First-principles data

r2SCAN+rVV10 predicts that CaMg2Sb2(0001) (P-3m1) deposited on GaF3(01-12) (R-3c), lattice match 2 has a work of separation of 0.750 J/m², a shortest distance across of 1.93 Å and an interface dipole of -2.35 eV.